DFT results

We ran harmonic transition-state theory on optB88-vdW//rev-vdW-DF2 on the reaction CO* → C* + O* on Ru(0001) precovered with 5.9 CO per nm² (1.02 nm² cell) (remark: the same calculation in rev-vdW-DF2 missed its lab check on clean surfaces' barriers) and found that its lg(k_fwd/s⁻¹) at 200 °C is -10.0, its lg(k_fwd/s⁻¹) at 300 °C is -6.1, its lg(k_fwd/s⁻¹) at 400 °C is -3.4 and its log₁₀(k_−1/s⁻¹), reverse step, per site with θ = 1 for each reacting adsorbate, T = 300 °C is -4.8. We ran harmonic transition-state theory on optB88-vdW//rev-vdW-DF2 on the reaction Mo((CH3)3CN)2(N(CH3)2)2* → Mo((CH3)3CN)2(CH3NCH2)(N(CH3)2)* + H* on Mo(110) precovered with 3.4 C2H5 per nm² (1.75 nm² cell) (remark: the same calculation in rev-vdW-DF2 missed its lab check on clean surfaces' barriers; the layer rearranges into a higher form than its reference, and a lower one may exist; may be too fast, as any rise to the separated fragments isn't counted) and found that its lg(k_fwd/s⁻¹) at 200 °C is 8.6, its lg(k_fwd/s⁻¹) at 300 °C is 9.4, its lg(k_fwd/s⁻¹) at 400 °C is 10.0 and its log10 of the reactive sticking probability at 300 °C, assuming no blocking by the layer is 0.0.